formula & system & theory & remark & Bader effective charge of carbon in the ground state [e] & final-state Bader charge of C, including the core-hole charge [e] & ΔN$_{Bader}$ of the adsorbate (core-hole state minus ground state, overestimates charge transfer) \\
\hline
α-cristobalite SiO$_{2}$ (101) with silanol number α$_{OH}$ = 4.9 nm⁻² (single silanols) & C atom (in C6H15HfN2; bonded to 3 H and C; 4.1 Å above the adsorbate-free surface's top heavy atom) of the adsorbed product of the step O-Hf(NEtMe)3* → O-Hf(NEtMe)(NMeCHMe)* + HNEtMe (earlier: Hf(NEtMe)4 binds at O-H and loses NEtMe as HNEtMe), surface coverage 0.61 nm⁻² & r²SCAN on r²SCAN+rVV10 geometries & the product may have lower forms & -0.02 & -1.11 & 0.10 \\
bare Ru(0001) surface & C atom (in C6H13S; bonded to 3 H and C) of reacted HexSH (split into C6H13S (on Ru) and H (on Ru)), surface coverage 0.99 nm⁻² & r²SCAN on r²SCAN+rVV10 geometries & other products may be lower & -0.04 & -1.11 & 0.39 \\